First-principles data

formula	symmetry	system	measured	method	remark	result
Mg5CuIn	P4/mmm	-	-	r2SCAN	-	bulk modulus B 50 GPa
KPbF3	Pm-3m	-	-	TPSS	-	bulk modulus B 42 GPa
aluminum niobate	P21212	-	-	PBEsol	-	cell parameter a 4.492 Å; b-axis lattice constant 4.936 Å; unit cell dimension c 5.488 Å; calculated density 5.019 g/cm³; average distance from each atom to its closest neighbor 1.917 Å; minimum first-shell coordination distance d_min of Al 1.873 Å
CrMoN2	Cm	at the lattice parameters of CrNbN2	-	PBEsol	-	average distance from each atom to its closest neighbor 2.104 Å; average Mo-site bond length (6 nearest neighbors) 2.149 Å
Ta2O5	Pbam	-1% uniaxial strain along [100]	Ta2O5 (phase not stated): band gap 4.0 eV (n-type)	WC	-	calculated band gap 3.0 eV
MgHg2Be2Te5	R3m	-	-	PET-OMAD-S (machine-learned potential)	-	average volume per atom 29 Å³/atom
CdN3	P21/c	-	-	rev-vdW-DF2	-	calculated E_g^dir 1.279 eV
C4H12Sb10S8	P-1	under 2 GPa	-	N12	-	calculated E_g^dir 1.084 eV
PdAu5Cu4	Cmmm	-	-	r2SCAN	-	bulk modulus B 159 GPa
Cu4P6N12O	I-43m	-	-	r2SCAN	-	density of states within about 0.4 eV of the Fermi energy 0.402 states/eV per atom; spin polarization P close to the Fermi level -73.20 %; largest local magnetic moment (spin contribution) 0.555 Bohr magnetons
Sr2Ca2MgCdP4	Cm	[100] axis strained uniaxially by +1%	-	r2SCAN	-	average volume per atom 25 Å³/atom
V2InO6	C2/m	+0.75% biaxial strain in the (001) plane	-	r2SCAN	-	cell parameter a 9.510 Å; b-axis lattice constant 3.592 Å; unit cell dimension c 6.733 Å; calculated density 5.013 g/cm³; average distance from each atom to its closest neighbor 1.819 Å; minimum first-shell coordination distance d_min of In 2.153 Å
Pb2Cd4Se3Te3	Cm	-	-	r2SCAN-L	doubtful: it includes the strain energy of another functional's geometry	formation energy from the elements -0.5 eV/atom
WSeTe	-	2D slab	-	r2SCAN+rVV10	-	average distance from each atom to its closest neighbor 2.610 Å; separation of the outermost nuclei along the surface normal 10.96 Å; cell parameter a 3.394 Å; average W-site bond length (6 nearest neighbors) 2.645 Å
Zr2Ti2Mo3N7	R3m	-	-	HSE06	doubtful: it includes the strain energy of another functional's geometry	formation energy from the elements -1.0 eV/atom
PbZnSbF	P4/nmm	-	-	OFR2	-	optical reflectivity at a wavelength of 589 nm 46.46 %; real refractive index (589 nm) 4.780; extinction coefficient k at 589 nm 1.518; real refractive index (193 nm) 0.874; extinction coefficient k at 193 nm 1.884
GaB4P5	R3m	(0001) plane strained biaxially by -1%	-	PBEsol	-	density of states within about 0.2 eV of the Fermi energy 0.117 states/eV per atom; E_strain 2.636 meV atom⁻¹; mean in-plane normal stress in the tension-positive convention -3.375 GPa
CdHg4Se5	I-4	-4.5% biaxial strain in the (001) plane	-	r2SCAN	-	relative change in the (001) interplanar spacing 6.549 %
CdN4H8Cl2	C2/m	-	-	HSE06	-	calculated band gap 5.8 eV
Fe5Si	P-3m1	-	-	PBEsol+SOC	-	density of states within about 0.2 eV of the Fermi energy 0.833 states/eV per atom; largest local magnetic moment (spin contribution) 2.398 Bohr magnetons; largest single-atom μ_orb (magnitude) 0.053 Bohr magnetons
La2MnPd3P4	P-4m2	-	-	PBEsol	not the ground state	C13 92.00 GPa; C33 193.9 GPa; C44 63.06 GPa; largest local magnetic moment (spin contribution) 3.107 Bohr magnetons; ν (Hill average) 0.311; isotropic aggregate V_P 5.115 km/s
bismuth manganite	R3m	-	BiMnO3 (phase not stated): saturation moment per atom 0.72 μB (polycrystal, bulk)	MS-B86bl	-	total magnetic moment per atom 0.8 μB/atom
Mg2SnS4	I-42m	(100) plane strained biaxially by +3.6%	-	SevenNet-0 (machine-learned potential)	-	E_strain 7.587 meV atom⁻¹; mean in-plane normal stress in the tension-positive convention 1.231 GPa
PbGe3	P-4m2	+1% (110) biaxial strain, out-of-plane dimension fixed	-	r2SCAN	-	density of states within about 0.2 eV of the Fermi energy 0.089 states/eV per atom; E_strain 1.761 meV atom⁻¹; mean in-plane normal stress in the tension-positive convention 1.183 GPa